PET-OMat-S (machine-learned potential) run on hexagonal In3Pt2Ca3(10-10) surface in P-62m, #189, 12.7 Å film finished: surface energy = 0.8 J/m2
PBEsol run on trigonal NbTa2HfN4(11-20) surface in P3m1, #156, 7.5 Å film finished: surface energy = 2.8 J/m2
r²SCAN+D3(BJ) run on monoclinic In2PdSc(110) surface in C2/m, #12, 9.0 Å film (remark: doubtful: it includes the strain energy of another functional's geometry) finished: surface energy = 1.3 J/m2
PET-OMat-S (machine-learned potential) run on orthorhombic CuAu5(010) surface in Amm2, #38, 8.5 Å film finished: surface energy = 0.9 J/m2
r2SCAN run on tetragonal ZnAuTi4(110) surface in P4/mmm, #123, 8.5 Å film finished: surface energy = 2.1 J/m2
PBEsol+D4+SOC run on CsSrCl3 in P4/mbm, (100) surface, 11.6 Å film finished: surface energy = 0.3 J/m2
PBEsol run on BaCu2S2 in Pnma, (001) surface, 5.1 Å film finished: surface energy = 0.6 J/m2
HSE12 run on monoclinic Zn3Cd3S4Se2(100) surface in C2, #5, 6.0 Å film (remark: doubtful: it includes the strain energy of another functional's geometry) finished: surface energy = 0.4 J/m2
optB88-vdW run on tetragonal Zn5AuPd4(110) surface in P4/mmm, #123, 6.1 Å film (remark: doubtful: it includes the strain energy of another functional's geometry) finished: surface energy = 1.3 J/m2
PET-OMat-S (machine-learned potential) run on Zr4N in Cmce, (110) surface, 5.6 Å film finished: surface energy = 1.8 J/m2
PBEsol run on monoclinic Sc6As2S(010) surface in C2/m, #12, 3.7 Å film finished: surface energy = 1.4 J/m2
BEEF-vdW run on tetragonal Ti5GeSb2(101) surface in I4/mcm, #140, 4.6 Å film (remark: doubtful: it includes the strain energy of another functional's geometry) finished: surface energy = 1.3 J/m2
PBEsol run on tetragonal PtLaGe3(100) surface in I4mm, #107, 9.0 Å film finished: surface energy = 0.9 J/m2
PET-OMAD-S (machine-learned potential) run on HfTiC2 in Pmmn, (100) surface, 9.5 Å film finished: surface energy = 3.7 J/m2
r2SCAN run on cubic Rh2MgSi(110) surface in Fm-3m, #225, 10.5 Å film finished: surface energy = 1.4 J/m2
PBEsol run on tetragonal Sc5CN4(001) surface in I4/m, #87, 6.7 Å film finished: surface energy = 1.4 J/m2
PBEsol run on monoclinic Sn2Mg(110) surface in C2/m, #12, 6.1 Å film finished: surface energy = 0.4 J/m2
r²SCAN+rVV10 run on Fe5O8 in C2/m, (110) surface, 9.5 Å film (remark: doubtful: it includes the strain energy of another functional's geometry) finished: surface energy = 1.1 J/m2
LDA run on La2Pd6Al in R-3m, (0001) surface, 11.6 Å film (remark: doubtful: it includes the strain energy of another functional's geometry) finished: surface energy = 1.2 J/m2
vdW-DF run on tetragonal LaMgSi2(110) surface in I41/amd, #141, 7.6 Å film (remark: doubtful: it includes the strain energy of another functional's geometry) finished: surface energy = 1.0 J/m2
PET-MAD-S 1.6 (machine-learned potential) run on orthorhombic NiBaO2(100) surface in Cmcm, #63, 14.1 Å film finished: surface energy = 1.4 J/m2
WC run on Ca2Pd2Cu in Immm, (100) surface, 8.5 Å film (remark: doubtful: it includes the strain energy of another functional's geometry) finished: surface energy = 1.1 J/m2
MACE-MPA-0 (machine-learned potential) run on Tl2HgGeTe4 in I-42m, (100) surface, 4.2 Å film finished: surface energy = 0.1 J/m2
LDA run on tetragonal HfGe2BiO8(100) surface in I-4m2, #119, 10.2 Å film (remark: doubtful: it includes the strain energy of another functional's geometry) finished: surface energy = 0.9 J/m2